Ag4C2S5O (P1) by r2SCAN -> maximum zone-centre vibrational frequency of the computational cell 1516 cm⁻¹
Y4Te3Se2S2 (C2) by MACE-MPA-0 (machine-learned potential) -> maximum zone-centre vibrational frequency of the computational cell 243.2 cm⁻¹
MgHfIrGa (F-43m) by r2SCAN -> maximum zone-centre vibrational frequency of the computational cell 321.9 cm⁻¹
ordered In0.5Ga0.25Al0.25As0.75P0.25 (Cm) by MACE-MPA-0+D3(BJ) (machine-learned potential) -> maximum zone-centre vibrational frequency of the computational cell 345.7 cm⁻¹, alloy formation enthalpy from the Cm parent compounds In2GaAlAs4 and In2GaAlP4 -1.604 meV/atom
Al2GaPO7 (Cm) by r2SCAN -> maximum zone-centre vibrational frequency of the computational cell 1179 cm⁻¹, alloy formation enthalpy from the R3m parent compounds Al3PO7 and Ga3PO7 2.172 meV/atom
ordered Mg0.5Cd0.5Te0.5S0.5 (Cm) by PBEsol -> maximum zone-centre vibrational frequency of the computational cell 337.4 cm⁻¹, alloy formation enthalpy from the Cm parent compounds MgCdS2 and MgCdTe2 7.656 meV/atom
Si2Se2SO (C2) by r2SCAN -> maximum zone-centre vibrational frequency of the computational cell 1015 cm⁻¹, alloy formation enthalpy from the C2 parent compounds Si2S3O and Si2Se3O 0.202 meV/atom
Sr2TeBrCl (P3m1) by PET-OMat-S+D3(BJ) (machine-learned potential) -> maximum zone-centre vibrational frequency of the computational cell 176.3 cm⁻¹, alloy formation enthalpy from the P-3m1 parent compounds Sr2TeBr2 and Sr2TeCl2 5.146 meV/atom